Calculated properties

Formula, Symmetry, Theory, Mean bond length between the Re site and its 6 nearest neighbours [Å]
SnReS4, "Pmma, No. 51", PBEsol, 2.361
ReWS2Se2, "Pm, No. 6", r2SCAN+D3(BJ), 2.498